First-principles data

According to r2SCAN, a single S atom inserted into amorphous Ti$_{42}$Si$_{8}$N$_{50}$ (in one cell, at the highest saddle of the easiest endless path, with nearby atoms Ti 2.36, Ti 2.54, N 2.55, Ti 2.56, N 2.64, Ti 2.67, Ti 2.74, Ti 2.98 Å away) (remark: a learned potential made the glass) has a Bader charge of S of -1.05 e, a rough partial volume of S of 8.6 Å³ and a largest displacement of a host atom (one of N) of 1.26 Å.
At the r2SCAN level, the (Al$_\text{Zn}$ + Ag$_\text{Zn}$) complex in zinc-blende ZnS (defect charge of 0) shows a Bader charge of S (one atom 1.4 Å from the defect's centre) of -1.17 e, a Bader charge of S (mean over 2 atoms 3.0 Å from the defect's centre) of -1.17 e, a Bader charge of S (mean over 2 atoms 3.1 Å from the defect's centre) of -0.91 e, a Bader charge of Zn (mean over 4 atoms 3.3 Å from the defect's centre) of 0.94 e, a Bader charge of S (one atom 4.0 Å from the defect's centre) of -1.17 e and a Bader charge of S (one atom 4.2 Å from the defect's centre) of -0.91 e.
According to RPBE, the bound vacancy–sulfur pair in cubic cobalt [Fm-3m, #225] (FM state, S 12-fold coordinated to Co) has a Bader charge of S of -0.76 e, a Bader volume of S of 14.9 Å³, a magnetic moment of S of 0.09 μB and a change in total magnetic moment from the perfect crystal of -1.9 μB.
According to r2SCAN, the (V$_\text{S}$ + Nb$_\text{W}$) complex in tungstenite (tungsten disulfide) [P6$_{3}$/mmc, #194] (2H structure, lattice parameters fixed at measured values, net charge -1) has a Bader charge of S (mean over 2 atoms 3.9 Å from the defect's centre) of -0.71 e and a Bader charge of W (mean over 2 atoms 4.1 Å from the defect's centre) of 1.33 e.
At the r2SCAN level, S$_\text{i}$ migration in tetragonal TiAlN$_{2}$ [I4$_{1}$/amd, #141] (S sits on an N site and kicks that N out at equilibrium, highest saddle for migration in the (001) plane, coordination 1 N, 1 Al, off-site N host atoms) shows a Bader charge of S of -0.79 e and a Bader volume of S of 14.1 Å³.
According to r²SCAN on r²SCAN+rVV10 geometries, an S atom (bonded to Si and Ge of the surface) of adsorbed atomic S on Si0.5Ge0.5(100)-(2×1), with one H on each dimer atom (coverage 0.82 per nm²) (remark: one random arrangement of the alloy; a bond of the surface opens) has a Bader charge of S (ground state) of -1.05 e, a Bader charge of S (with the core hole, counting its charge) of -0.64 e and an adsorbate's gain of Bader electrons with the core hole (which overstates the charge transfer) of 0.59.
According to r2SCAN, S migration by the interstitial mechanism in Ti2N [P42/mnm] (at rest S takes a site of N and pushes that atom out, at the highest saddle for diffusion in three dimensions, S next to 6 Ti and 1 N, host N displaced off the lattice sites) has a Bader charge of S of -1.59 e and a Bader volume of S of 17.9 Å³.
According to r2SCAN, the (H$_\text{i}$ + Nb$_\text{Mo}$) complex in 2H-molybdenum disulfide [P6$_{3}$/mmc, #194] (2H structure, lattice parameters fixed at measured values, net charge 0) has a Bader charge of S (one atom 0.9 Å from the defect's centre) of -0.54 e, a Bader charge of S (mean over 2 atoms 2.5 Å from the defect's centre) of -0.70 e, a Bader charge of S (one atom 3.1 Å from the defect's centre) of -0.70 e, a Bader charge of S (one atom 3.4 Å from the defect's centre) of -0.65 e, a Bader charge of Mo (mean over 2 atoms 3.6 Å from the defect's centre) of 1.22 e and a Bader charge of S (mean over 2 atoms 3.9 Å from the defect's centre, the lower in value of 2 sorts there) of -0.69 e.
At the r2SCAN level, the bound S–vacancy pair, with the vacancy on the Al site, in trigonal Ni$_{2}$Al$_{3}$ [P-3m1, #164] (lowest-energy Al site, S coordinated by 5 Ni and 6 Al) shows a Bader charge of S of -0.90 e and a Bader volume of S of 19.1 Å³.
At the r2SCAN level, S$_\text{i}$ in cubic trimolybdenum silicide [Pm-3n, #223] (sulfur in its most stable position, adjacent to 1 Si and 4 Mo, with off-site displacement of host Si) shows a Bader charge of S of -1.45 e and a Bader volume of S of 14.4 Å³.
At the r2SCAN level, S on Ge's site next to Sb on Ge's site in diamond-cubic Ge [Fd-3m] (at the measured lattice, charge +1, atom: S with 3 Ge at 2.39 Å, part of the defect) shows a Bader charge of S (ground state) of -0.80 e.
At the r²SCAN on r²SCAN+rVV10 geometries level, an S atom (in CH3S; bonded to C, and to 2 Zr of the surface; accepting an H bond from O) of reacted MeSH (split into CH3S (on Zr) and H (on O)) on bare m-ZrO$_{2}$(-111) surface (adsorbed at a surface density of 0.75 × 10¹⁴ per cm²) (remark: other products may be lower) shows a Bader charge of S (ground state) of -0.60 e, a Bader charge of S (with the core hole, counting its charge) of -0.34 e and an adsorbate's gain of Bader electrons with the core hole (which overstates the charge transfer) of 0.33.
At the r2SCAN level, the (S$_\text{O}$ + S$_\text{O}$) complex in m-hafnium oxide (charge 0, on the O site with 3 Hf at 2.04 to 2.14 Å, atom: S with 6 Hf at 2.42 to 3.24 Å, 7 O at 2.64 to 2.92 Å and 1 S at 2.92 Å, part of the defect) shows a Bader charge of S (ground state) of -1.11 e.
According to r2SCAN, the (S$_\text{C}$ + S$_\text{C}$) complex in 4H-silicon carbide [P6$_{3}$mc, #186] (4H polytype, charge 0, on the C site with 4 Si at 1.89 Å and the C site with 4 Si at 1.88 to 1.90 Å, atom: S with 4 Si at 2.17 to 2.54 Å, part of the defect) has a Bader charge of S (ground state) of -1.52 e.